Task: estimate the HSE06 result for interstitial Al in amorphous HfAl2O5 (remark: this method failed its lab check; a learned potential made the glass).
Answer: standard deviation over sites of the transition level above valence band (+3/+2) 0.43 eV, standard deviation over sites of the transition level above valence band (+2/+1) 0.44 eV and standard deviation over sites of the transition level above valence band (+3/+1) 0.32 eV